{"compound": "strontium niobium selenide SrNb5Se8", "space_group": "C2/m", "method": "r²SCAN", "remark": "metallic, and in good metals electrons carry most of the heat", "Pugh ratio (K/G)": 1.86, "vl [km s⁻¹]": 4.67, "shear wave velocity [km s⁻¹]": 2.61, "Debye sound velocity vD [km s⁻¹]": 2.91, "Debye temperature [K]": 314, "amorphous limit of the lattice thermal conductivity [W/(m·K)]": 0.72}
{"compound": "Fe2Zn intermetallic", "space_group": "Cmcm", "method": "r²SCAN", "remark": "metallic, and in good metals electrons carry most of the heat", "Pugh ratio (K/G)": 2.46, "vl [km s⁻¹]": 5.34, "shear wave velocity [km s⁻¹]": 2.74, "Debye sound velocity vD [km s⁻¹]": 3.07, "Debye temperature [K]": 398, "amorphous limit of the lattice thermal conductivity [W/(m·K)]": 1.1}
{"compound": "RhAu2Zn6 intermetallic", "space_group": "C2/m", "method": "r²SCAN", "remark": "metallic, and in good metals electrons carry most of the heat", "Pugh ratio (K/G)": 3.50, "vl [km s⁻¹]": 4.08, "shear wave velocity [km s⁻¹]": 1.85, "Debye sound velocity vD [km s⁻¹]": 2.09, "Debye temperature [K]": 255, "amorphous limit of the lattice thermal conductivity [W/(m·K)]": 0.73}
{"compound": "sodium rhenium bromide Na2ReBr6", "space_group": "R-3", "method": "r2SCAN+rVV10", "Pugh ratio (K/G)": 1.73, "vl [km s⁻¹]": 2.40, "shear wave velocity [km s⁻¹]": 1.37, "Debye sound velocity vD [km s⁻¹]": 1.53, "Debye temperature [K]": 149, "amorphous limit of the lattice thermal conductivity [W/(m·K)]": 0.31}
{"compound": "Zr2Ni2Cu2InAl", "space_group": "P-4m2", "method": "r²SCAN", "remark": "metallic, and in good metals electrons carry most of the heat", "Pugh ratio (K/G)": 2.47, "vl [km s⁻¹]": 5.39, "shear wave velocity [km s⁻¹]": 2.76, "Debye sound velocity vD [km s⁻¹]": 3.09, "Debye temperature [K]": 372, "amorphous limit of the lattice thermal conductivity [W/(m·K)]": 0.99}
{"compound": "Zr2Pd4Cu3 intermetallic", "space_group": "C2/m", "method": "r²SCAN", "remark": "metallic, and in good metals electrons carry most of the heat", "Pugh ratio (K/G)": 3.29, "vl [km s⁻¹]": 4.89, "shear wave velocity [km s⁻¹]": 2.28, "Debye sound velocity vD [km s⁻¹]": 2.56, "Debye temperature [K]": 308, "amorphous limit of the lattice thermal conductivity [W/(m·K)]": 0.86}
{"compound": "yttrium palladium silicide Y2PdSi3", "space_group": "P6/mmm", "method": "r²SCAN", "remark": "metallic, and in good metals electrons carry most of the heat", "Pugh ratio (K/G)": 1.57, "vl [km s⁻¹]": 6.21, "shear wave velocity [km s⁻¹]": 3.64, "Debye sound velocity vD [km s⁻¹]": 4.04, "Debye temperature [K]": 447, "amorphous limit of the lattice thermal conductivity [W/(m·K)]": 1.0}
{"compound": "alpha-Ni2P2O7", "method": "r2SCAN+U", "Pugh ratio (K/G)": 2.06, "vl [km s⁻¹]": 7.44, "shear wave velocity [km s⁻¹]": 4.04, "Debye sound velocity vD [km s⁻¹]": 4.51, "Debye temperature [K]": 608, "amorphous limit of the lattice thermal conductivity [W/(m·K)]": 1.8}
{"compound": "gallium selenide GaSe2", "space_group": "P-1", "method": "r2SCAN+rVV10", "Pugh ratio (K/G)": 1.65, "vl [km s⁻¹]": 2.89, "shear wave velocity [km s⁻¹]": 1.67, "Debye sound velocity vD [km s⁻¹]": 1.85, "Debye temperature [K]": 185, "amorphous limit of the lattice thermal conductivity [W/(m·K)]": 0.39}
{"compound": "BaGd2Te4", "space_group": "Pnma", "method": "r2SCAN+rVV10", "Pugh ratio (K/G)": 2.03, "vl [km s⁻¹]": 3.33, "shear wave velocity [km s⁻¹]": 1.82, "Debye sound velocity vD [km s⁻¹]": 2.03, "Debye temperature [K]": 183, "amorphous limit of the lattice thermal conductivity [W/(m·K)]": 0.36}
{"compound": "manganese tungsten selenide Mn2WSe4", "space_group": "P1", "method": "r²SCAN", "Pugh ratio (K/G)": 1.61, "vl [km s⁻¹]": 3.08, "shear wave velocity [km s⁻¹]": 1.79, "Debye sound velocity vD [km s⁻¹]": 1.99, "Debye temperature [K]": 212, "amorphous limit of the lattice thermal conductivity [W/(m·K)]": 0.47}
{"compound": "KPb intermetallic", "space_group": "I41/acd", "method": "r²SCAN", "Pugh ratio (K/G)": 1.59, "vl [km s⁻¹]": 2.16, "shear wave velocity [km s⁻¹]": 1.26, "Debye sound velocity vD [km s⁻¹]": 1.40, "Debye temperature [K]": 122, "amorphous limit of the lattice thermal conductivity [W/(m·K)]": 0.22}
{"compound": "Sc4CoAg", "space_group": "F-43m", "method": "r²SCAN", "remark": "metallic, and in good metals electrons carry most of the heat", "Pugh ratio (K/G)": 3.00, "vl [km s⁻¹]": 4.84, "shear wave velocity [km s⁻¹]": 2.33, "Debye sound velocity vD [km s⁻¹]": 2.62, "Debye temperature [K]": 288, "amorphous limit of the lattice thermal conductivity [W/(m·K)]": 0.72}
{"compound": "barium manganese molybdenum oxide BaMnMoO6", "space_group": "P312", "method": "r2SCAN+U", "Pugh ratio (K/G)": 2.44, "vl [km s⁻¹]": 5.62, "shear wave velocity [km s⁻¹]": 2.89, "Debye sound velocity vD [km s⁻¹]": 3.24, "Debye temperature [K]": 396, "amorphous limit of the lattice thermal conductivity [W/(m·K)]": 1.1}
{"compound": "Sr3Al3Ge2SbO14", "space_group": "P321", "method": "r²SCAN", "Pugh ratio (K/G)": 2.12, "vl [km s⁻¹]": 6.23, "shear wave velocity [km s⁻¹]": 3.35, "Debye sound velocity vD [km s⁻¹]": 3.74, "Debye temperature [K]": 472, "amorphous limit of the lattice thermal conductivity [W/(m·K)]": 1.3}
{"compound": "Y2Ir2Ga intermetallic", "space_group": "C2/c", "method": "r²SCAN", "remark": "metallic, and in good metals electrons carry most of the heat", "Pugh ratio (K/G)": 3.13, "vl [km s⁻¹]": 4.09, "shear wave velocity [km s⁻¹]": 1.93, "Debye sound velocity vD [km s⁻¹]": 2.18, "Debye temperature [K]": 238, "amorphous limit of the lattice thermal conductivity [W/(m·K)]": 0.60}